Computed values

Calculations on Ce incorporated on the Ta sublattice in LiNbO3-type LiTaO₃ with DFT-HSE06 yield a minimum Ce–O interatomic distance in charge state +3 of 2.08 Å, a cerium displacement from the lattice site in the +3 charge state of 0.20 Å, a minimum Ce–O interatomic distance in charge state +1 of 2.07 Å, a cerium displacement from the lattice site in the +1 charge state of 0.16 Å, a minimum Ce–O interatomic distance in charge state -1 of 2.12 Å and a cerium displacement from the lattice site in the -1 charge state of 0.04 Å. With DD-RSH-CAM, we obtain for Ce incorporated on the Zr sublattice in ordered Hf₀.₅Zr₀.₅O₂ (space group #65) a minimum Ce–O interatomic distance in charge state +1 of 2.11 Å, a cerium displacement from the lattice site in the +1 charge state of 0.24 Å, a minimum Ce–O interatomic distance in charge state 0 of 2.20 Å, a cerium displacement from the lattice site in the 0 charge state of 0.00 Å, a minimum Ce–O interatomic distance in charge state -1 of 2.29 Å and a cerium displacement from the lattice site in the -1 charge state of 0.00 Å.